Simulation summary

crystal & space group & functional & result \\
\hline
Fr2Li3IBr4 & Cm & PET-MAD-S 1.6+D3(BJ) (machine-learned potential) & Hill shear modulus 8.08 GPa; polycrystalline Young's modulus (Hill) 20.88 GPa; highest zone-center phonon frequency of the computed cell 333.1 1/cm; formation energy referenced to the C2/m phases of Fr$_2$Li$_3$I$_5$ and Fr$_2$Li$_3$Br$_5$ 2.009 meV per atom; Poisson's ratio (Hill) 0.293; longitudinal wave velocity of the polycrystalline aggregate 2.442 km s⁻¹ \\
GaNiTa & F$\bar{4}$3m & PET-OMat-S (machine-learned potential) & Hill shear modulus 84.59 GPa; polycrystalline Young's modulus (Hill) 216.1 GPa; C$_{11}$ 272.1 GPa; C$_{12}$ 106.2 GPa; C$_{44}$ 85.69 GPa; Poisson's ratio (Hill) 0.277 \\
Zr3ScAg4 & I4mm & MACE-MPA-0 (machine-learned potential) & Hill shear modulus 37.07 GPa; polycrystalline Young's modulus (Hill) 98.67 GPa; C$_{11}$ 169.5 GPa; C$_{12}$ 46.98 GPa; C$_{13}$ 86.05 GPa; C$_{33}$ 105.3 GPa \\
MgHf2Ir & Fm-3m & PET-OMAD-S (machine-learned potential) & Hill shear modulus 30.29 GPa; polycrystalline Young's modulus (Hill) 84.97 GPa; C$_{11}$ 162.3 GPa; C$_{12}$ 136.6 GPa; C$_{44}$ 53.09 GPa; Poisson's ratio (Hill) 0.402 \\
AgRh$_2$Ti$_3$ & P4/mmm & MACE-MPA-0 (machine-learned potential) & Hill shear modulus 37.29 GPa; polycrystalline Young's modulus (Hill) 103.4 GPa; C$_{11}$ 177.9 GPa; C$_{12}$ 117.5 GPa; C$_{13}$ 149.5 GPa; C$_{33}$ 203.5 GPa \\
AuIn$_2$Sn & Pm & SevenNet-0 (machine-learned potential) & Hill shear modulus 7.16 GPa; polycrystalline Young's modulus (Hill) 20.46 GPa; Poisson's ratio (Hill) 0.429; longitudinal wave velocity of the polycrystalline aggregate 2.545 km s⁻¹; transverse elastic wave velocity in the polycrystal 0.899 km s⁻¹; θ$_D$ from the mean sound velocity 103.3 K \\
CdMg$_4$S$_5$ & R3m & PET-MAD-S 1.6 (machine-learned potential) & Hill shear modulus 19.77 GPa; polycrystalline Young's modulus (Hill) 53.29 GPa; C$_{11}$ 91.22 GPa; C$_{12}$ 44.83 GPa; C$_{13}$ 38.47 GPa; C$_{33}$ 99.18 GPa \\
Al$_3$CoSc$_3$Sn$_2$ & P$\bar{6}$2m & MACE-MPA-0 (machine-learned potential) & Hill shear modulus 47.61 GPa; polycrystalline Young's modulus (Hill) 119.3 GPa; C$_{11}$ 127.0 GPa; C$_{12}$ 54.24 GPa; C$_{13}$ 55.03 GPa; C$_{33}$ 144.7 GPa \\
MgSr$_2$Te$_3$ & P$\bar{3}$m1 & PET-OMat-S (machine-learned potential) & Hill shear modulus 19.66 GPa; polycrystalline Young's modulus (Hill) 49.91 GPa; C$_{11}$ 57.93 GPa; C$_{12}$ 24.58 GPa; C$_{13}$ 24.40 GPa; C$_{33}$ 62.30 GPa \\
As$_2$CdPb & I$\bar{4}$2d & GGA-PBEsol & Hill shear modulus 18.92 GPa; polycrystalline Young's modulus (Hill) 50.30 GPa; C$_{11}$ 64.17 GPa; C$_{12}$ 41.68 GPa; C$_{13}$ 41.12 GPa; C$_{33}$ 65.77 GPa \\
NbPSbW & Imm2 & PET-OMat-S (machine-learned potential) & Hill shear modulus 61.50 GPa; polycrystalline Young's modulus (Hill) 163.6 GPa; Poisson's ratio (Hill) 0.330; longitudinal wave velocity of the polycrystalline aggregate 4.963 km s⁻¹; transverse elastic wave velocity in the polycrystal 2.501 km s⁻¹; θ$_D$ from the mean sound velocity 317.8 K \\
Ta4CuAgAl6 & C2/m & MACE-MPA-0 (machine-learned potential) & Hill shear modulus 70.29 GPa; polycrystalline Young's modulus (Hill) 185.1 GPa; Poisson's ratio (Hill) 0.317; longitudinal wave velocity of the polycrystalline aggregate 5.326 km s⁻¹; transverse elastic wave velocity in the polycrystal 2.757 km s⁻¹; θ$_D$ from the mean sound velocity 366.0 K \\
Al$_3$GaN$_8$Sc$_4$ & R3m & GGA-PBEsol & Hill shear modulus 162.4 GPa; polycrystalline Young's modulus (Hill) 393.6 GPa; C$_{11}$ 458.8 GPa; C$_{12}$ 127.2 GPa; C$_{13}$ 90.76 GPa \\
Ag$_3$Ba$_2$Ca$_6$Zn & I4mm & PET-OMAD-S (machine-learned potential) & Hill shear modulus 13.39 GPa; polycrystalline Young's modulus (Hill) 33.71 GPa; highest zone-center phonon frequency of the computed cell 177.2 1/cm; formation energy referenced to the P4mm phases of BaCa$_3$Zn$_2$ and BaCa$_3$Ag$_2$ -1.043 meV per atom; Poisson's ratio (Hill) 0.259; longitudinal wave velocity of the polycrystalline aggregate 3.240 km s⁻¹ \\
CdGeLi$_2$S$_2$Te$_2$ & Fmm2 & PET-MAD-S 1.6 (machine-learned potential) & Hill shear modulus 15.82 GPa; polycrystalline Young's modulus (Hill) 41.09 GPa; Poisson's ratio (Hill) 0.299; longitudinal wave velocity of the polycrystalline aggregate 3.633 km s⁻¹; transverse elastic wave velocity in the polycrystal 1.947 km s⁻¹; θ$_D$ from the mean sound velocity 219.2 K \\
Cu$_2$Si & P$\bar{6}$2m & MACE-MPA-0 (machine-learned potential) & Hill shear modulus 31.97 GPa; polycrystalline Young's modulus (Hill) 88.24 GPa; C$_{11}$ 188.3 GPa; C$_{12}$ 116.8 GPa; C$_{13}$ 80.49 GPa; C$_{33}$ 177.5 GPa \\
BiS$_4$Tl$_2$Y & P2/m & SevenNet-0 (machine-learned potential) & Hill shear modulus 16.58 GPa; polycrystalline Young's modulus (Hill) 44.05 GPa; Poisson's ratio (Hill) 0.328; longitudinal wave velocity of the polycrystalline aggregate 3.198 km s⁻¹; transverse elastic wave velocity in the polycrystal 1.617 km s⁻¹; θ$_D$ from the mean sound velocity 179.2 K \\
AlAs$_2$Ga$_4$P$_3$ & R3m & MACE-MPA-0+D3(BJ) (machine-learned potential) & Hill shear modulus 40.68 GPa; polycrystalline Young's modulus (Hill) 105.2 GPa; C$_{11}$ 149.0 GPa; C$_{12}$ 58.46 GPa; C$_{13}$ 49.26 GPa; C$_{33}$ 153.4 GPa \\
pyrite-type MgSe$_2$ & - & PET-OMAD-S (machine-learned potential) & Hill shear modulus 27.39 GPa; polycrystalline Young's modulus (Hill) 69.68 GPa; C$_{11}$ 91.13 GPa; C$_{12}$ 30.78 GPa; C$_{44}$ 25.68 GPa; highest zone-center phonon frequency of the computed cell 264.2 1/cm \\
Al$_3$In$_5$Sb$_8$ & R3m & GGA-PBEsol & Hill shear modulus 23.45 GPa; polycrystalline Young's modulus (Hill) 60.19 GPa; C$_{11}$ 81.70 GPa; C$_{12}$ 30.64 GPa; C$_{13}$ 26.04 GPa; C$_{33}$ 87.96 GPa \\
Be3Cd3S5Se & P3m1 & PET-OMAD-S (machine-learned potential) & Hill shear modulus 26.40 GPa; polycrystalline Young's modulus (Hill) 70.07 GPa; C$_{11}$ 93.87 GPa; C$_{12}$ 45.64 GPa; C$_{13}$ 45.11 GPa; C$_{33}$ 165.2 GPa \\
Ba$_3$O$_8$SSc$_2$Zr & C2/m & MACE-MPA-0 (machine-learned potential) & Hill shear modulus 52.38 GPa; polycrystalline Young's modulus (Hill) 136.5 GPa; highest zone-center phonon frequency of the computed cell 685.5 1/cm; Poisson's ratio (Hill) 0.303; longitudinal wave velocity of the polycrystalline aggregate 5.969 km s⁻¹; transverse elastic wave velocity in the polycrystal 3.174 km s⁻¹ \\
HgLiN & R3m & PET-OMat-S (machine-learned potential) & Hill shear modulus 9.25 GPa; polycrystalline Young's modulus (Hill) 25.49 GPa; C$_{11}$ 59.76 GPa; C$_{12}$ 28.77 GPa; C$_{13}$ 16.80 GPa; C$_{33}$ 70.87 GPa \\
AgCdCuSe$_4$Sn & I$\bar{4}$ & PET-OMat-S (machine-learned potential) & Hill shear modulus 15.94 GPa; polycrystalline Young's modulus (Hill) 43.10 GPa; C$_{11}$ 61.50 GPa; C$_{12}$ 43.59 GPa; C$_{13}$ 41.65 GPa; C$_{33}$ 59.92 GPa \\